First-principles data

compound; space group; theory; σ_abs/V for a small spherical nanoparticle in water at λ = 400–700 nm [μm²/μm³]; σ_abs/V for a small spherical nanoparticle in water at λ = 700–1350 nm [μm²/μm³]
RbNaTl₄; P6/mmm; DFT-r2SCAN; 25; 3.4